DFT results

- Si(CH3)2* → SiCH3* + CH3* on Co(0001): RPBE//rev-vdW-DF2 activation energy from the adsorbed reactant 0.69 eV
- polar Pca2₁ phase of HfO2 with 6.25 cat.% Si, (001) thin film, in-plane biaxial strain +1%, one Hf30Si2O64 quasirandom supercell, homogeneous ferroelectric switching along the polar/spacer layer-exchange path: r²SCAN+rVV10 (remark: not checked against measurements; the polar phase is strongly distorted; the path passes a structure below both polar states) ferroelectric switching energy barrier 10.3 meV per formula unit
- polar o-phase (Pca21) HfO2 (101) film with 8 layers of metal ions and vacuum on both sides, polar axis along c, clean surfaces: HSE06 on r²SCAN+rVV10 geometries (remark: not checked against measurements; it may have no barrier to the lower form; only metastable) E_vac at the face with positive polarisation charge referenced to E_vac at the face with negative polarisation charge -2.77 eV
- amorphous In-Ga-Zn oxide (In:Ga:Zn = 10:1:1), In atom (bonded to 5 O at 2.04 to 2.17 Å), defect-free, quenched sample 2: r²SCAN with semicore states (remark: such values missed their lab check, which had only other elements; a learned potential made the glass) QCC C_Q for In-115 186 MHz
- tetragonal (P42/nmc) phase of HfO2 with cation-site Sc on 12.5% of cation sites and anion-site F on 6.25% of anion sites, cell and ions relaxed to zero stress, single Hf28Sc4O60F4 SQS cell: DFT-LDA (remark: not checked against measurements; the tetragonal cell is distorted, and is tetragonal only on average) ε_∞ (mean) 5.00
- an extra Rh atom in amorphous TiB2, relaxed from the largest voids, mean over sites: DFT (r2SCAN) (remark: this method missed its lab check; a learned potential made the glass; the glass settled further at some sites; single hops understate the barrier to diffusion) migration barrier of the lowest-energy single hop, relative to its starting site 2.04 eV, solution energy at the easiest hop's saddle against bulk Rh 0.95 eV
- gas-phase electron-impact dissociative ionization e + Se(NH2)2 → Se(NH2)⁺ + NH2 + 2e: CCSD(T)//ωB97X-D3(BJ) (remark: not checked against measurements) thermodynamic threshold energy at 0 K 10.80 eV
- SiMe2(NMe2)2 adsorbed on a free sheet of graphene, undissociated, 0.77 molecules/nm²: rev-vdW-DF2//r²SCAN+rVV10 (remark: not checked against measurements) E_ad (negative values indicate attraction to the surface) -0.50 eV